Calculated properties

- monoclinic V2MoO8 [No. 8]: HSE06 hybrid DFT calculated least direct gap 2.74 eV
- ZnIn2SeS3 [P21/m]: r2SCAN meta-GGA calculated least direct gap 1.71 eV
- hexagonal K2TcH9 [No. 189]: HSE06 hybrid DFT calculated least direct gap 6.12 eV
- rhombohedral K3RhH6F12 [No. 148]: HSE06 hybrid DFT calculated least direct gap 4.90 eV
- La3MoO6(BO3) [P63]: HSE06 hybrid DFT calculated least direct gap 3.90 eV
- tetragonal CaAc2Te4 [No. 122]: r2SCAN+rVV10 calculated least direct gap 1.85 eV
- hexagonal Ba2CaBr3Cl3 [No. 189]: HSE06 hybrid DFT calculated least direct gap 4.81 eV
- trigonal Li2ZrN2 [No. 164]: HSE06 hybrid DFT calculated least direct gap 3.54 eV